amorphous InGaZnO4 of low density (4.75 g/cm³), Ga atom (bonded to 4 O; 3.93 Å from the defect) at an O vacancy (charge +2; the missing O was bonded to 1 In, 1 Ga and 1 Zn; nearest metals In at 2.3 Å, Zn at 2.4 Å, Ga at 2.7 Å, Zn at 2.9 Å and Zn at 3.5 Å) | r2SCAN (remark: such values missed their lab check; a learned potential made the glass; includes a lasting rearrangement of the glass) | quadrupole coupling C_Q of ⁷¹Ga: -24.8 MHz | field-gradient asymmetry η: 0.74
alpha-quartz SiO2 (space group P3221), vacancy of O, net spin 0 μB at charge +2 and 1 μB at charge +1 | HSE06 (remark: one charge is never the lowest (negative U)) | transition level above valence band (+2/+1): 3.29 eV | transition level below conduction band (+2/+1): 4.53 eV
a-HfO$_{2}$ with a surface OH coverage of 6.7 per nm², reaction Hf(NMe2)4 → HfC8H24N4(H)* (in which the surface's O-H bond parts, with what it took from the surface in brackets; Hf(NMe2)4 = tetrakis(dimethylamido)hafnium) at a full inhibitor layer of pivalic acid (bound by tBuCOOH + OH* → C5H9O2* + H2O; 3.3 per nm²), less one molecule per cell,, 1.19 nm² supercell, gas pressure 10 Pa | transition-state theory on r2SCAN+rVV10 (remark: not checked against measurements; an unconfirmed saddle; one patch of a glass that a learned potential made; with estimated vibrations) | log10 of the prefactor of the reaction from the adsorbed state in s⁻¹ (250 °C): 9.9 | log10 of the rate constant of the reaction from the adsorbed state in s⁻¹ (250 °C): 2.9
surface reaction between Al(CH$_{3}$)$_{2}$* and MoF$_{6}$* giving Al(CH$_{3}$)$_{2}$F* and MoF$_{5}$* on molybdenum (111) | harmonic transition-state theory on optB88-vdW//rev-vdW-DF2 (remark: the same calculation in rev-vdW-DF2 missed its lab check on barriers; a lower minimum lies just before the saddle) | log10 of the forward rate constant in s⁻¹ (200 °C, per site at unit coverages): 13.0 | log10 of the forward rate constant in s⁻¹ (300 °C, per site at unit coverages): 13.1 | log10 of the forward rate constant in s⁻¹ (400 °C, per site at unit coverages): 13.1
wurtzite ZnO (space group P63mc), Y on Zn's site, charge +1, no free-carrier scattering, 1e20 defects/cm³ | r2SCAN + T-matrix and Boltzmann transport (remark: this method missed its lab check on dopants that give free carriers; the defect's scattering is probably a little low) | mean phonon-defect scattering rate (1.5 THz): 98 ns⁻¹ | mean phonon-defect scattering rate (2 THz): 45 ns⁻¹ | mean phonon-defect scattering rate (3 THz): 42 ns⁻¹ | mean phonon-defect scattering rate (4 THz): 22 ns⁻¹
silicon (100) surface (2×1) whose dimers each carry one hydrogen atom and one OH group, with all the groups on the same side of the row, C atom (in C5H2F6O2; bonded to O and 2 C, and to Si of the surface) of reacted hexafluoroacetylacetone (enol) (inserted into a surface Si-Si bond), coverage 0.85 × 10¹⁴ cm⁻² | HSE06 ΔSCF on r2SCAN+rVV10 geometries (remark: its lab check passed, but had no case like this; other products may be lower) | core-level C 1s binding energy (from the vacuum level of the adsorbate-free surface, calibrated to one measured line): 291.42 eV
gas-phase dissociation RuCpMe(CO)2⁺ → RuCp(CO)2⁺ + CH3 | ωB97M-V//ωB97X-D3(BJ) (remark: not checked against measurements) | dissociation energy at 0 K: 1.41 eV
Si$_{3}$H$_{8}$ on Si-terminated NbSi$_{2}$(10-12) | r2SCAN+rVV10//rev-vdW-DF2 (remark: the same calculation in rev-vdW-DF2 missed its lab check; some starts fell apart, so it may be short-lived) | adsorption energy (negative if bound): -1.59 eV | formation energy (against SiH4(g) and H2(g)): -1.41 eV
hexagonal ZrB$_{2}$ (space group P6/mmm, No. 191), AlB$_{2}$-type crystal, [1-100] shear loading on (0001), cell otherwise free to relax | r2SCAN (remark: past the first instability in r2SCAN) | strain energy (at 24.5% shear strain): 404.6 meV/atom | strain energy (at 28% shear strain): 499.8 meV/atom | strain energy (at 31.5% shear strain): 594.2 meV/atom
tetragonal (P42/nmc) Hf0.5Zr0.5O2 with Mg on 3.12% of the cation sites and compensating vacancies on 1.56% of the O sites, clamped to the polar phase's (111) plane at +2% biaxial strain, in its own lowest orientation, one quasi-random Zr16Hf15MgO63 cell | r2SCAN+rVV10 (remark: the tetragonal cell is distorted, and is tetragonal only on average) | effective coordination number of Mg: 5.0 | mean bond length of Mg: 2.073 Å | effective coordination number of Hf: 6.5 | mean bond length of Hf: 2.131 Å | effective coordination number of Zr: 6.4 | mean bond length of Zr: 2.143 Å
otherwise bare Si$_{0.5}$Ge$_{0.5}$(001)-2×1 surface, biaxially strained by −2.0% to match the in-plane lattice of Si, reaction Cl* + H* → HCl(g) (recombinative desorption) at the two atoms of one dimer (Ge-Cl and Ge-H), cell cross-section 2.36 nm² parallel to the surface | r2SCAN+rVV10 (remark: this method missed its lab check on barriers; one random arrangement of the alloy; the reference surface relaxed to a lower form) | activation barrier: 1.71 eV | reverse barrier (from the adsorbed products): 0.07 eV | overall barrier (largest rise from any state to a later one, desorption included): 1.87 eV
a-In–Ga–Zn–O with cation ratio In:Ga:Zn = 4:1:1, H atom (neighbours Ga at 1.62 Å (which has 4 O), In at 2.17 Å (5 O); nearest O at 2.40 and 2.44 Å) at an O vacancy holding two H (charge 0; as two H on metals; the missing O was bonded to 3 In and 1 Ga; nearest metals In at 2.2 Å, In at 2.2 Å, In at 2.2 Å, Ga at 2.3 Å and In at 3.1 Å) | r2SCAN (remark: such values missed their lab check, which had only other elements; a learned potential made the glass) | quadrupole coupling C_Q of ²H: 0.077 MHz | field-gradient asymmetry η: 0.03
one Mo atom filling a monovacancy 0.7 Å beneath the Ru(10-10) surface | rev-vdW-DF2 (remark: this method missed its lab check on pure metals) | substitution energy (Mo taken from solid Mo, Ru returned to solid Ru): -0.47 eV | segregation energy (from the like site 4.6 Å deep, negative if this site is favored): -0.20 eV
clean (100)-oriented TiN surface, MoCl5 adsorbed on a full inhibitor layer of HCOOH (bound by HCOOH → CHO2* + ½ H2; 5.6 per nm²), 1.78 nm² supercell, gas pressure 10 Pa | transition-state theory on r2SCAN+rVV10 (remark: not checked against measurements; each molecule is taken to wait as the bound ion; the adsorbed precursor is ionized, so this holds only at about one per cell; with estimated vibrations) | log10 of the equilibrium fractional coverage by the intact molecule, ignoring reactions (400 °C): -2.1
gas-phase dissociative electron attachment e⁻ + InMe(NiPr2) → InMe + NiPr2⁻ | PBE0-D3(BJ)//ωB97X-D3(BJ) (remark: not checked against measurements) | thermochemical threshold energy at 0 K: 0.37 eV